Formula & Symmetry & Case & lab value & Functional & Remark & Result \\
\hline
CoPtPdCu & P4mm & spins 120° spiral & - & rev-vdW-DF2 & - & average DOS within approximately ±0.4 eV of the Fermi level 1.234 states/eV per atom; largest on-site spin moment 1.744 Bohr magnetons; E − E(parallel-spin start) 209.4 meV per Co atom \\
Sn$_{2}$Te$_{5}$ & C2/m & - & - & HLE17 & - & harmonic average of the effective mass of holes over crystal directions 0.172 m_e \\
Hf$_{3}$VS$_{8}$ & R$\bar{3}$m & - & - & rev-vdW-DF2 & doubtful & average DOS within approximately ±0.4 eV of the Fermi level 0.333 states/eV per atom; largest on-site spin moment 1.011 Bohr magnetons \\
Sn3S5Te & P31m & - & - & rev-vdW-DF2 & - & electron effective mass 0.35 m_e \\
AlBP$_{2}$ & R3m & - & - & DFT-r2SCAN & - & Debye temperature derived from elastic moduli 702.3 K \\
MgAg$_{2}$ZrSe$_{4}$ & I$\bar{4}$ & using the MgAg$_{2}$TiSe$_{4}$ cell parameters & - & PET-OMat-S (machine-learned potential) & - & incompressibility 57 GPa \\
Pu & P6$_{3}$/m & - & Pu (phase not stated): band gap = 0 eV (metallic, no gap) & DFT (LDA) & doubtful & theoretical electronic band gap 0.00 eV \\
Al$_{7}$P$_{2}$As$_{3}$Sb$_{2}$ & Cm & - & - & DFT-r2SCAN & - & theoretical minimum vertical band gap 0.982 eV \\